Crystal, Symmetry, Case, Functional, Remark, Result
"wurtzite CdS (P6₃mc) in which 2.78% of the Cd sites hold Ga, a dopant density of 5.5×10²⁰ cm⁻³", -, "periodic array of neutral dopants, at the undoped r2SCAN+rVV10 lattice, no spin-orbit coupling", r²SCAN, not checked against measurements, "energy shift of the top of the valence band on doping, with the cores of the host atoms lined up -0.035 eV; band-unfolding weight of the VBM state 94 %; Ga character of the VBM 0.1 %; shift of the conduction band minimum on doping, referenced to the host atomic cores -0.108 eV; remaining spectral weight at the bottom of the conduction band 96 %; CBM weight on Ga 3.8 %"
the aqueous cleavage of the Zr-O bond of Zr(OH)3-OZr(OH)3 (a cluster model of ZrO2) by HF2⁻, -, "1 further explicit water, etchant at 1 mol/L, a path on which the metal first binds the new group", ωB97M-V/SMD//B3LYP-D4, "this method missed its lab check; the metal has fewer neighbors than in many solids, so may react far more easily than its film; the metal may hold too few waters; with so few waters the barrier may be far off; ωB97M-V's barriers on metals are below measured ones; forms with a further bridge, which can be much lower, were left out", "effective activation Gibbs energy at 25 °C (maximum rise above the lowest preceding minimum, reactants included) 59.7 kJ mol⁻¹; log10 of the pseudo-first-order Eyring rate constant per bond in s⁻¹ at 25 °C and 1 mol/L etchant 2.3"
alpha-GaN, -, "osmium-for-gallium substitution, charge +3, spin 1, about C3v symmetry, nucleus: Ga with 4 N at 1.94 to 1.96 Å, 4.55 Å from the atom with the most spin, mean of 3 alike", PBEsol on HSE06 geometries, the isotropic part lacks core polarization, A_iso(⁶⁹Ga) -1.51 MHz; axial hyperfine coupling constant b of ⁶⁹Ga (with A∥ = a + 2b) -0.18 MHz
Si-Ge bond breaking by HF(aq) in SiGe modeled as a Si(OH)F2-GeH3 cluster, -, "3 further explicit waters, etchant at 1 mol/L, associative path", B3LYP-D4/C-PCM, this method missed its lab check; ωB97M-V's barriers for Ge and SiGe are far above those from measured etch rates, rise in G at 25 °C evaluated between the same two points as the ωB97M-V barrier 92.5 kJ mol⁻¹
zincblende InP, F-43m, "pair made of a beryllium-for-indium substitution and a silicon-for-indium substitution, charge 0, atom: P with 1 Si at 2.31 Å, 1 Be at 2.37 Å and 2 In at 2.62 Å, 2.3 Å from the defect", PBEsol ΔSCF on r2SCAN geometries, "such values missed their lab check, which had only other elements; one k-point can split like atoms by about 0.3 eV", P 2p core-level shift relative to the perfect crystal 0.31 eV
exchange reaction Ta(CH3)3Cl2(g) + SiCl(CH3)3(g) → Ta(CH3)2Cl3(g) + Si(CH3)4(g), -, -, CCSD(T)//ωB97X-D3(BJ), not checked against measurements, heat of reaction ΔH at 298 K -42.9 kJ mol⁻¹
sulfur adatom on osmium (0001), -, -, RPBE, not checked against measurements, "adatom adsorption energy E_ads (gas-phase atom as zero, negative if bound) -5.275 eV"
GaAs, F-43m, "ordered alloy formed by replacing 1 out of every 8 Ga atoms with Cd, neutral Ga7CdAs8 cell of symmetry F-43m, in shear on (111) along [11-2], other stresses relaxed", r²SCAN, -, shear component of the Cauchy stress at an imposed shear strain of 1.4% 0.35 GPa; shear component of the Cauchy stress at an imposed shear strain of 3.5% 0.85 GPa; shear component of the Cauchy stress at an imposed shear strain of 7% 1.68 GPa; shear component of the Cauchy stress at an imposed shear strain of 10.5% 2.49 GPa; shear component of the Cauchy stress at an imposed shear strain of 14% 3.20 GPa; shear component of the Cauchy stress at an imposed shear strain of 17.5% 3.83 GPa